{"formula": "Fr5AuO2Te", "sg": "P4/mmm", "xc": "r2SCAN+rVV10 shifted to the HSE06 gap", "n(0)": 1.97, "ε_inf": 3.87, "refractive index at a wavelength of 589 nm": 2.07, "double refraction at long wavelengths": 0.086, "Δn at 589 nm": 0.123, "photon energy at which the direct absorption coefficient reaches 1 μm⁻¹ [eV]": 2.88}
{"formula": "Ni5O8 (nickel oxide)", "sg": "C2/m", "xc": "r2SCAN+U shifted to the HSE06 gap", "n(0)": 2.98, "ε_inf": 8.88, "refractive index at a wavelength of 589 nm": 3.58, "double refraction at long wavelengths": 0.177, "Δn at 589 nm": 0.396, "photon energy at which the direct absorption coefficient reaches 1 μm⁻¹ [eV]": 2.34}
{"formula": "KAgPaTe3 (potassium silver protactinium telluride)", "sg": "Cmcm", "xc": "r2SCAN+rVV10 shifted to the HSE06 gap", "n(0)": 2.57, "ε_inf": 6.62, "refractive index at a wavelength of 589 nm": 2.83, "double refraction at long wavelengths": 0.189, "Δn at 589 nm": 0.299, "photon energy at which the direct absorption coefficient reaches 1 μm⁻¹ [eV]": 2.13}
{"formula": "Ba2Cu2AlF12 (barium copper aluminum fluoride)", "sg": "P-1", "xc": "r2SCAN shifted to the HSE06 gap", "n(0)": 2.00, "ε_inf": 3.98, "refractive index at a wavelength of 589 nm": 1.58, "double refraction at long wavelengths": 0.894, "Δn at 589 nm": 0.366, "photon energy at which the direct absorption coefficient reaches 1 μm⁻¹ [eV]": 0.91}
{"formula": "C15H16FeO2", "sg": "P21", "xc": "r2SCAN+rVV10 shifted to the HSE06 gap", "n(0)": 1.72, "ε_inf": 2.94, "refractive index at a wavelength of 589 nm": 1.74, "double refraction at long wavelengths": 0.061, "Δn at 589 nm": 0.074, "Abbe value": 44}
{"formula": "inverse spinel magnesium orthotitanate", "sg": "Imma", "xc": "r2SCAN shifted to the HSE06 gap", "n(0)": 1.94, "ε_inf": 3.78, "refractive index at a wavelength of 589 nm": 1.99, "double refraction at long wavelengths": 0.164, "Δn at 589 nm": 0.184, "Abbe value": 28, "experiment": "Mg2TiO4 (cubic, Fd-3m): refractive index = 1.959 (at 589 nm)"}
{"formula": "Rb2PoCl4", "sg": "I4/mmm", "xc": "r2SCAN+rVV10 shifted to the HSE06 gap", "n(0)": 1.83, "ε_inf": 3.34, "refractive index at a wavelength of 589 nm": 1.88, "double refraction at long wavelengths": 0.274, "Δn at 589 nm": 0.313, "Abbe value": 20}
{"formula": "Cd4ZnF10", "sg": "R-3m", "xc": "r2SCAN shifted to the HSE06 gap", "n(0)": 1.58, "ε_inf": 2.51, "refractive index at a wavelength of 589 nm": 1.60, "double refraction at long wavelengths": 0.003, "Δn at 589 nm": 0.003, "Abbe value": 68}
{"formula": "Cs2Al2Sb2O7", "sg": "P-3m1", "xc": "r2SCAN shifted to the HSE06 gap", "n(0)": 1.77, "ε_inf": 3.13, "refractive index at a wavelength of 589 nm": 1.81, "double refraction at long wavelengths": 0.058, "Δn at 589 nm": 0.069, "Abbe value": 28}
{"formula": "CsSn2Cl5", "sg": "I4/mcm", "xc": "r2SCAN+rVV10 shifted to the HSE06 gap", "n(0)": 2.01, "ε_inf": 4.05, "refractive index at a wavelength of 589 nm": 2.09, "double refraction at long wavelengths": 0.064, "Δn at 589 nm": 0.091, "Abbe value": 17}
{"formula": "C10H20I2N2O2Si2", "sg": "P21/c", "xc": "r2SCAN+rVV10 shifted to the HSE06 gap", "n(0)": 1.74, "ε_inf": 3.03, "refractive index at a wavelength of 589 nm": 1.77, "double refraction at long wavelengths": 0.119, "Δn at 589 nm": 0.133, "Abbe value": 32}
{"formula": "K2NaSmCl6 (potassium sodium samarium chloride)", "sg": "P21/c", "xc": "r2SCAN+rVV10 shifted to the HSE06 gap", "n(0)": 1.65, "ε_inf": 2.72, "refractive index at a wavelength of 589 nm": 1.67, "double refraction at long wavelengths": 0.004, "Δn at 589 nm": 0.004, "Abbe value": 43}
{"formula": "Ho2O2(CN2)", "sg": "P-3m1", "xc": "r2SCAN shifted to the HSE06 gap", "n(0)": 1.95, "ε_inf": 3.80, "refractive index at a wavelength of 589 nm": 1.98, "double refraction at long wavelengths": 0.328, "Δn at 589 nm": 0.358, "Abbe value": 39}
{"formula": "CaZrWO6 (calcium zirconium tungsten oxide)", "sg": "P-31c", "xc": "r2SCAN shifted to the HSE06 gap", "n(0)": 2.05, "ε_inf": 4.18, "refractive index at a wavelength of 589 nm": 2.10, "double refraction at long wavelengths": 0.144, "Δn at 589 nm": 0.157, "Abbe value": 27}
{"formula": "RbNbTeO6", "sg": "Imma", "xc": "r2SCAN shifted to the HSE06 gap", "n(0)": 1.94, "ε_inf": 3.77, "refractive index at a wavelength of 589 nm": 1.99, "double refraction at long wavelengths": 0.117, "Δn at 589 nm": 0.137, "Abbe value": 25}
{"formula": "Sr2PuO5 (strontium plutonium oxide)", "sg": "C2/c", "xc": "r2SCAN shifted to the HSE06 gap", "n(0)": 1.99, "ε_inf": 3.95, "refractive index at a wavelength of 589 nm": 2.05, "double refraction at long wavelengths": 0.100, "Δn at 589 nm": 0.078, "Abbe value": 20}